According to r²SCAN+U+rVV10, MoSe2Cl12 in Fdd2 has an electric field gradient Vzz at Mo of -13.3 ×10²¹ V/m², an EFG asymmetry parameter η at the Mo site of 0.05, a Mo NQCC (absolute value) of 7.07 MHz, a max. NQR freq. (Mo) of 2.12 MHz, an electric field gradient Vzz at Se of -15.0 ×10²¹ V/m² and an EFG asymmetry parameter η at the Se site of 0.12.

According to r2SCAN, RhYZn in Pnma has an electric field gradient Vzz at Y of 3.20 ×10²¹ V/m², an EFG asymmetry parameter η at the Y site of 0.06, an electric field gradient Vzz at Rh of -7.08 ×10²¹ V/m², an EFG asymmetry parameter η at the Rh site of 0.89, an electric field gradient Vzz at Zn of -2.58 ×10²¹ V/m² and an EFG asymmetry parameter η at the Zn site of 0.44.

At the r2SCAN level, CoRu3Y2 in R-3m shows an electric field gradient Vzz at Ru of 3.77 ×10²¹ V/m², an EFG asymmetry parameter η at the Ru site of 0.39, a Ru NQCC (absolute value) of 41.9 MHz and a max. NQR freq. (Ru) of 12.2 MHz.

At the r2SCAN level, ilmenite-type ZnSiO3 in R-3 shows an electric field gradient Vzz at O of -6.17 ×10²¹ V/m², an EFG asymmetry parameter η at the O site of 0.31, an O NQCC (absolute value) of 3.82 MHz and a max. NQR freq. (O) of 1.12 MHz.

According to r2SCAN, Sc3Pd5Zn in P63/mcm has an electric field gradient Vzz at Sc of 1.37 ×10²¹ V/m², an EFG asymmetry parameter η at the Sc site of 0.64, a Sc NQCC (absolute value) of 7.28 MHz, a max. NQR freq. (Sc) of 1.49 MHz, an electric field gradient Vzz at Zn of 0.33 ×10²¹ V/m² and an EFG asymmetry parameter η at the Zn site of 0.00.

At the r2SCAN level, NbO8P2Pb in C2/m shows an electric field gradient Vzz at Pb of -15.6 ×10²¹ V/m², an EFG asymmetry parameter η at the Pb site of 0.74, an electric field gradient Vzz at Nb of -8.45 ×10²¹ V/m², an EFG asymmetry parameter η at the Nb site of 0.60, a Nb NQCC (absolute value) of 65.4 MHz and a max. NQR freq. (Nb) of 10.6 MHz.

According to r2SCAN, FeNi3 in P-6m2 has an electric field gradient Vzz at Fe of 2.53 ×10²¹ V/m² and an EFG asymmetry parameter η at the Fe site of 0.00.

At the r²SCAN+U+rVV10 level, BaAgCuBr5 in C2/c shows an electric field gradient Vzz at Cu of -4.66 ×10²¹ V/m², an EFG asymmetry parameter η at the Cu site of 0.05, a Cu NQCC (absolute value) of 24.8 MHz and a max. NQR freq. (Cu) of 12.4 MHz.